Calculated properties

Formula  Case  Method  Remark  Result
uncovered (100) face of Si0.5Ge0.5, reconstructed into asymmetric dimers with primitive (2×2) periodicity  Cl atom (bonded to Mo, and to Si of the surface) of intact adsorbed MoO2Cl2, adsorption density 0.82 nm⁻²  r2SCAN ΔSCF on r2SCAN+rVV10 geometries  not checked against measurements; one random arrangement of the alloy; at best metastable, as a reacted form is lower; less sure, as electrons probably drifted into a level that the hole pulls down  Cl 2p3/2 binding energy minus that of Cl bonded to Mo in gaseous MoO2Cl2 -2.01 eV; final-state component ΔE_final of the Cl 2p3/2 shift from Cl bonded to Mo in MoO2Cl2 gas -2.39 eV
a bilayer of ZrSSe (Se-Zr-S from the bottom) on PtSe2 in AbC BaC stacking  sites lettered from the bottom, anions in capitals, strained to a common lattice  optB86b-vdW  not checked against measurements; sensitive to the choice of valence shells  stacking energy with respect to AbC AcB -16.60 meV per unit cell; interlayer distance between facing atomic planes 2.986 Å
In dangling bond (backed by two As and two O) with added OH near the interface of Al2O3 on In-terminated InAs(001)  d = 1.0 Å into InAs, measured from interface 1 (Al2O3 on the upper, cation-terminated (001) face of InAs)  DFT-HSE06  one site in one model; the passivant also bonds to other atoms  spin-only total magnetic moment of the supercell, charge state 0 0.00 μ_B
lanthanum interstitial in amorphous Ti35Al15N50  largest interstitial voids as initial sites, relaxed, arithmetic mean over sites  PBEsol on r2SCAN geometries  the same calculation in r2SCAN missed its lab check; a learned potential made the glass; single hops understate the barrier to diffusion  lowest barrier for a single hop 2.03 eV
α-cristobalite SiO2(101) with 4.9 Q³ silanols/nm²  surface O atom (bonded to Si, and to Sb of the adsorbate; 0.4 Å below the adsorbate-free surface's top heavy atom) beside the adsorbed product of the step O-SbCl2* + Sb(SiMe3)3 → O-SbCl(Sb(SiMe3)2)* + SiMe3Cl (earlier: SbCl3 binds at O-H and loses Cl as HCl), adsorption density 0.61 nm⁻²  r2SCAN ΔSCF on r2SCAN+rVV10 geometries  its lab check passed, but had no case like this; the product may have lower forms; less sure, as electrons probably drifted into a level that the hole pulls down  O 1s binding energy (referenced to the vacuum level of the adsorbate-free surface, calibrated to one measured line) 536.69 eV; O 1s CLS relative to the substrate component -1.28 eV; O 1s XPS shift due to final-state effects, measured from the substrate's own peak -0.95 eV
hydroxylated m-ZrO2(-111) slab with 4.5 bridge-bonded OH per nm² of surface  Al atom (bonded to 3 C, and to O of the surface) of intact adsorbed AlEt3, adsorption density 0.75 nm⁻²  PBEsol ΔSCF on r2SCAN+rVV10 geometries  its lab check passed, but had no case like this; its calibration, in a metal, may not carry over; a bond of the surface opens  Al 2p3/2 binding energy (referenced to the vacuum level of the adsorbate-free surface, calibrated to one measured line) 76.59 eV
hydroxylated monoclinic HfO2(-111), with 2.3 terminal OH and 2.3 bridging OH per nm², then modified (OH replaced by F: 3.1 per nm²)  recoil ejection of F from the surface, kick along the outward normal to the F atom, which has 2 F-Hf bonds to the surface and lies 1.11 Å below the highest atom, 1.31 nm² cell at 0 K, one trajectory after a recoil of 8.337 eV  r2SCAN molecular dynamics  the fragment may still share charge with the slab where its flight was stopped  displacement of F along the outward surface normal after 5.99 fs 0.54 Å; displacement of F along the outward surface normal after 12.68 fs 1.07 Å; displacement of F along the outward surface normal after 19.1 fs 1.51 Å; displacement of F along the outward surface normal after 27.88 fs 2.04 Å; displacement of F along the outward surface normal after 36.88 fs 2.51 Å; displacement of F along the outward surface normal after 47.38 fs 3.01 Å
the reaction Rh(cod)(Cp)* + O* → Rh(cyclo[CCHCHCHCH])(cod)* + OH* on Rh(100)  cod: 1,5-cyclooctadiene  harmonic transition-state theory on rev-vdW-DF2  this method missed its lab check on barriers; an adsorbate's ring lies on the surface, and has nearly left its metal  log10 of the backward rate constant in site⁻¹ s⁻¹ at 300 °C and unit coverages -13.9